DFT results

AgGaSO [Pc], P1-type order, 50% pairs of dissimilar atoms by SevenNet-0 (machine-learned potential) -> bulk modulus K 57 GPa
LaCoPb [P4/nmm] by r2SCAN (remark: doubtful) -> bulk modulus K 57 GPa
CoPt3Ni4 [C2/m] by EAM (force field) -> bulk modulus K 200 GPa
InTi4NiSe8 [F-43m], on the lattice of InCr4NiSe8 by PBEsol -> bulk modulus K 103 GPa
CrCoPd6 [P4/mmm] by PET-OMat-S (machine-learned potential) (remark: not the ground state) -> bulk modulus K 112 GPa
CaFeF5 [Immm] by SevenNet-0 (machine-learned potential) -> bulk modulus K 68 GPa
HfZrTaTe6 [Cm] by rVV10 -> bulk modulus K 32 GPa
LiZrPdIn [P-43m] by MACE-MPA-0 (machine-learned potential) -> bulk modulus K 80 GPa
BaSe2Te [P-421m] by MACE-MPA-0 (machine-learned potential) -> bulk modulus K 28 GPa
Hf5C4As [Immm] by MACE-MPA-0 (machine-learned potential) -> bulk modulus K 203 GPa
ordered Bi2S0.5Se2.5 [C2/m] by PET-OMat-S (machine-learned potential) -> bulk modulus K 20 GPa
L12-ordered CoPt3 by AM05 -> bulk modulus K 269 GPa
MnAl6Ge2 [P-62m] by HSE06 -> bulk modulus K 100 GPa
TiWS2Se2 [P-3m1], keeping the NbWS2Se2 lattice by rVV10 -> bulk modulus K 48 GPa
Ag2Al2S3Te [C2] by PET-MAD-S 1.6 (machine-learned potential) -> bulk modulus K 56 GPa
CdZrN2 [P3m1] by PBEsol -> bulk modulus K 176 GPa
V4Zr [I4/m] by PET-OMat-S (machine-learned potential) -> bulk modulus K 131 GPa
NaNbO3 [Pm-3m], 8 GPa by AFQMC -> bulk modulus K 236 GPa; vs experimental value: NaNbO3 (Pbcm) at ambient pressure: bulk modulus = 157.5 GPa (298 K)
C42H24N16O2 [P-1] by rVV10 -> bulk modulus K 16 GPa
Cs2Ag2HfSe4 [C222] by PBEsol -> bulk modulus K 24 GPa
PbGeTe6 [P4/mmm] by MACE-MPA-0 (machine-learned potential) -> bulk modulus K 41 GPa
Fe3Co4Si [P4/mmm] by PET-OMat-S (machine-learned potential) -> bulk modulus K 158 GPa
CoCuAl [Imma] by MACE-MPA-0 (machine-learned potential) -> bulk modulus K 153 GPa
Pd3Co7 [C2/m] by PET-OMat-S (machine-learned potential) -> bulk modulus K 167 GPa
NbZn2Tl [P4/mmm] by PET-MAD-S 1.6 (machine-learned potential) -> bulk modulus K 111 GPa
Zr2N2O [I4/mmm] by PBEsol -> bulk modulus K 157 GPa
BaSrLi2P2 [P-3m1] by MACE-MPA-0 (machine-learned potential) -> bulk modulus K 46 GPa
HfV2N [P4/nmm] by PBEsol -> bulk modulus K 228 GPa
SrScAgTe3 [P21/m] by r2SCAN -> bulk modulus K 39 GPa
CaMgS2 [Pmmn] by PBEsol -> bulk modulus K 59 GPa
low-pressure Mg3BN3 by PBEsol -> bulk modulus K 106 GPa
CaZn2O3 [Immm], keeping the SrZn2O3 lattice by PBEsol -> bulk modulus K 102 GPa